Calculated properties

With HSE06+D3, we obtain for an isolated sheet of monoclinic diarsenic trioxide [P2<sub>1</sub>] (2 layers) an average distance from each atom to its closest neighbor of 1.782 Å, a vertical height h between the lowest and highest atoms of 6.798 Å and a mean spacing of neighbouring layers of 4.583 Å.